Al₃BGaSb₅ [R3m, no. 160] by GGA-PBEsol => electronic density of states near the Fermi level (within about 0.2 eV) 0.034 states/eV per atom
Cr₂MoNb₂Ta [Cmmm, no. 65], (010)-plane biaxial strain: -2.4% by PBEsol+DMFT => largest long-lived d-shell local moment in the paramagnetic state 0.225 μB, largest equal-time local magnetic moment of any d shell 2.003 μB, quasiparticle mass enhancement factor m*/m_b 1.180
ordered Mg₀.₇₅Hg₀.₂₅O [Pmm2, no. 25] by GGA-PBEsol => volume per atom 12.7 Å³/atom
Au₆F₈Sr [R-3, no. 148] by GGA-PBEsol => volume per atom 15.6 Å³/atom
PdPtSr₂ [R3m, no. 160] by WC => θ_D from the mean sound velocity 125.9 K
CuInNO [Pmc21] by HSE (remark: doubtful: a missing or small moment may come from starting with too little spin, or none) => electronic density of states near the Fermi level (within about 0.2 eV) 0.139 states/eV per atom
ordered AlAs₀.₅Sb₀.₅ [C222, no. 21] by r²SCAN => unit-cell parameter a 5.933 Å, b 17.73 Å, lattice parameter c 5.927 Å, ρ_calc 4.005 g/cc, mean nearest-neighbour distance 2.522 Å
Sr2PbGeO4 [Pmm2] by MACE-MPA-0 (machine-learned potential) (remark: doubtful: it relaxed to a cell whose proportions differ from the given one's by over 8%) => polycrystalline shear modulus in the Voigt-Reuss-Hill approximation 11.63 GPa, VRH Young's modulus 29.54 GPa, highest Gamma-point phonon wavenumber of the calculated cell 705.9 cm^-1, energy relative to the composition-weighted average of SrGeO₂ and SrPbO₂ in their Pmmn forms -7.824 meV/atom, Poisson's ratio (Hill) 0.270, longitudinal wave velocity of the polycrystalline aggregate 2.754 km/s
AgCl₄Li₃ [I-42m, no. 121] by HISS => volume per atom 21.9 Å³/atom
Al₂AuNiTi₂ [P-6m2, no. 187] by HSE (remark: doubtful: it includes the strain energy of another functional's geometry) => heat of formation -0.47 eV/atom
AlB₂InN₄ [Pm, no. 6] by r²SCAN (remark: without LO-TO splitting) => ω_max(Γ) 1077 cm^-1
Au₂LaZn₂ [I4/mmm, no. 139], +1.5% [001] uniaxial strain, lateral dimensions fixed by r²SCAN => electronic density of states near the Fermi level (within about 0.2 eV) 0.568 states/eV per atom
CaIn₄Sb₂ [R-3m, no. 166] by rSCAN => computed band-gap energy 0.00 eV
AgRh₂Y₃ [P4/mmm, no. 123], (001)-plane biaxial strain: -0.75% by WC (remark: doubtful) => electronic density of states near the Fermi level (within about 0.2 eV) 0.727 states/eV per atom
AlIn₆N₆Sb [R3m, no. 160] by GGA-PBEsol => lowest zone-center optical phonon frequency (negative if imaginary) 13.04 cm^-1
AgMnO2 [C2/m], +1% biaxial strain in the (100) plane by r²SCAN (remark: not the ground state) => volume per atom 12.6 Å³/atom
Nb4Mo [I4/m], -0.5% biaxial strain in the (001) plane by GGA-PBEsol => computed band-gap energy 0.00 eV
InAsS3 [C2/m] by rVV10 => lowest zone-center optical phonon frequency (negative if imaginary) -104.9 cm^-1
AlAsGa₃Sb₃ [P3m1, no. 156] by HSE12s (remark: without LO-TO splitting) => ω_max(Γ) 337 cm^-1
Ag₃Cl₄Cu [I-42m, no. 121], (100)-plane biaxial strain: +2.4% by GGA-PBEsol => volume per atom 23.5 Å³/atom
AgTi₃ [Pm-3n, no. 223], (001)-plane biaxial strain: -3% by r²SCAN (remark: without LO-TO splitting) => ω_max(Γ) 317 cm^-1
Cu₂S₂SiTe₂Zn [C2, no. 5], (001)-plane biaxial strain: -1.5% by r²SCAN (remark: without LO-TO splitting) => ω_max(Γ) 471 cm^-1
KAlF2Cl2 [P4/mmm] by HSE03 => conduction-band effective mass 0.42 m_e
GeLi₂Te₄Zn [I-4, no. 82] by SCAN+rVV10 => volume per atom 29.3 Å³/atom
CoCrFeSn [F-43m, no. 216] by HSE => heat of formation 0.11 eV/atom
CaMgS₂ [P4/mmm, no. 123] by r2SCAN+D4 => volume per atom 20.4 Å³/atom
MgZr2Ga [P4/mmm] by PET-MAD-S 1.6 (machine-learned potential) => B_0 82 GPa
CN₃TiV₃ [Pm-3m, no. 221] by SevenNet-l3i5 (machine-learned potential) => heat of formation -1.04 eV/atom
AgB₂CuS₄ [I-4, no. 82], (100)-plane biaxial strain: +2.4% by PET-OMat-S+D3(BJ) (machine-learned potential) => volume per atom 15.1 Å³/atom
Au₂MgSnTe₄ [I-4, no. 82] by GGA-PBEsol => volume per atom 32.2 Å³/atom
BaBr₆Ni [R-3m, no. 166] by PET-OMAD-S (machine-learned potential) => B_0 26 GPa
CdS₂Te₃Zn₄ [R3m, no. 160], (10-10)-plane biaxial strain: -1.6% by r²SCAN (remark: without LO-TO splitting) => ω_max(Γ) 330 cm^-1